Computed values

- Sr2CuTaO6 (space group C2/m): r2SCAN meta-GGA avg. Bader charge (Sr) 1.63 e, avg. Bader charge (Cu) 1.36 e, avg. Bader charge (Ta) 2.95 e, avg. Bader charge (O) -1.26 e
- SnSi2S6 (space group #15): r2SCAN meta-GGA energy separation ΔE to the next valence band 0.19 eV
- B19 MoIr (space group Pmma): r2SCAN meta-GGA (remark: metallic, and in good metals electrons carry most of the heat) carrier thermal conductivity at 300 K according to the Wiedemann–Franz law 64 W m-1 K-1, bulk-to-shear modulus ratio 1.83, vl 5.95 km/s, speed of sound (transverse waves) 3.35 km/s, mean sound velocity vm 3.72 km/s, ΘD 452 K, κL,min 1.2 W m-1 K-1
- Cu3Si (space group Fm-3m): r2SCAN meta-GGA density 7.77 g/cm^3
- Cs2RbNpBr6 (space group #14): r²SCAN+U nearest-neighbour bond length d(Np–Br) 2.90 Å, nearest-neighbour bond length d(Rb–Br) 3.34 Å, nearest-neighbour bond length d(Cs–Br) 3.64 Å
- Ba2PdUS6 (space group #12): r²SCAN+rVV10 energy above the convex hull 63 meV per atom, cohesive energy (E_coh) 4.95 eV atom⁻¹, density 5.45 g/cm^3, E_form (SOC) -1.628 eV atom⁻¹
- Cs3Cr2I9 (space group P63/mmc): r²SCAN+U+rVV10 avg. Bader charge (Cs) 0.83 e, avg. Bader charge (Cr) 1.25 e, avg. Bader charge (I) -0.56 e
- SrSb (space group #189): r²SCAN+rVV10 occupation n_5s per Sb atom 1.8, EF-referenced center of mass of the occupied Sb 5s partial DOS -8.79 eV, occupation n_5p per Sb atom 4.4, EF-referenced center of mass of the occupied Sb 5p partial DOS -1.86 eV
- Li13Cd3 (space group Amm2): r2SCAN meta-GGA V/N 19.0 Å^3/atom
- Ra2GaGeN (space group #11): r²SCAN+rVV10 nearest-neighbour bond length d(Ga–N) 1.89 Å, nearest-neighbour bond length d(Ga–Ge) 2.52 Å, nearest-neighbour bond length d(Ra–N) 2.80 Å
- SrPb2MnBr8 (space group #10): r²SCAN+U+rVV10 V/N 33.6 Å^3/atom
- Y2ScIr2 (space group C2/m): r2SCAN meta-GGA Drude plasma frequency 2.12 eV, √⟨v_F²⟩ 2.79 ×10⁵ m/s, bulk resistivity × electron mean free path 33.8 ×10⁻¹⁶ Ω m², min. plasma freq. 1.67 eV, ωp,max 2.44 eV, resistivity × MFP along the best axis 28.3 ×10⁻¹⁶ Ω m²
- Ca2SnBiN (space group P4/mmm): r2SCAN meta-GGA nearest-neighbour bond length d(Sn–N) 2.35 Å, nearest-neighbour bond length d(Ca–N) 2.48 Å, nearest-neighbour bond length d(Ca–Bi) 3.41 Å
- Fr3TiTe3 (space group C2/m): r²SCAN+rVV10 energy above the convex hull 0.0 meV per atom, density 5.63 g/cm^3, E_form (SOC) -1.130 eV atom⁻¹
- YB2C (space group #55): r2SCAN meta-GGA colour parameter L* 65, redness (a*) 3, b* (CIELAB color) 7, CIELAB chroma C* 8
- CaSnS2 (space group #11): r²SCAN+rVV10 energy above the convex hull 51 meV per atom, cohesive energy (E_coh) 4.41 eV atom⁻¹, density 3.91 g/cm^3, E_form (SOC) -1.447 eV atom⁻¹
- Ca2MgNi4Ge3 (space group #115): r2SCAN meta-GGA (ρλ)_max (worst transport axis) 19.8 ×10⁻¹⁶ Ω m²
- GdMg3 (space group #225): r2SCAN meta-GGA Drude plasma frequency 2.94 eV, √⟨v_F²⟩ 4.79 ×10⁵ m/s, bulk resistivity × electron mean free path 28.5 ×10⁻¹⁶ Ω m²
- Ba2MnZrTe5 (space group #36): r²SCAN+rVV10 modulus of rigidity 17.0 GPa, modulus of elasticity in tension 43.5 GPa, transverse contraction ratio 0.28, density 5.71 g/cm^3, bulk modulus −V(∂P/∂V) 32.2 GPa, universal anisotropy 0.77
- TmWO4Cl (space group #2): r2SCAN meta-GGA conduction-band effective mass at 22° from [1−1−1] 1.2 m_0, conduction-band effective mass at 23° from [1−11] 1.8 m_0, effective mass of electrons at an angle of 25° to the crystallographic a axis 2.5 m_0
- chiolite Na5Al3F14: r2SCAN meta-GGA occupation n_3p per Al atom 0.5, DOS-weighted average of E − E_VBM over occupied Al 3p states -3.37 eV, occupation n_2p per F atom 5.7, DOS-weighted average of E − E_VBM over occupied F 2p states -1.72 eV
- Ba2Pt6ZnGe (space group #12): r2SCAN meta-GGA average imaginary part of the interband relative permittivity (800–2500 nm) 25
- AgIn4Sn (space group #70): r2SCAN meta-GGA principal component of the electric field gradient at the tin site -4.38 ×10²¹ V/m², tin electric field gradient (EFG) asymmetry parameter 0.49
- La2Ag2Ga (space group C2/m): r2SCAN meta-GGA interband imaginary permittivity ε″ at 0.5 eV 88, interband imaginary permittivity ε″ at 0.75 eV 48, interband imaginary permittivity ε″ at 1 eV 37, interband imaginary permittivity ε″ at 1.25 eV 29, interband imaginary permittivity ε″ at 1.5 eV 22, interband imaginary permittivity ε″ at 2 eV 15